With LC-ωPBE-D3(BJ)/SMD//B3LYP-D4 with no outer waters, we obtain for the aqueous conversion of [Sb(C2H3O2)(OH)2(H2O)] (seesaw, singlet, ligand bound by 1 carboxyl O) to [Sb(C2H3O2)(OH)2] (trigonal pyramidal, singlet, ligand bound by 1 carboxyl O) (balanced by liquid water; ligand, in any protonation state: acetate) (remark: not checked against measurements) a standard Gibbs energy difference (products − reactants) at 25 °C of -9.8 kJ mol⁻¹.

Calculations on the aqueous conversion of [Al(HSO3)(OH)(H2O)4]⁺ (octahedral, singlet, ligand bound by 1 O, protonated at O) to [Al(SO3)(H2O)5]⁺ (octahedral, singlet, ligand bound by 1 O) (balanced by liquid water; ligand, in any protonation state: sulfite) with LC-ωPBE-D3(BJ)/SMD//B3LYP-D4 with no outer waters (remark: not checked against measurements) yield a standard Gibbs energy difference (products − reactants) at 25 °C of -0.7 kJ mol⁻¹.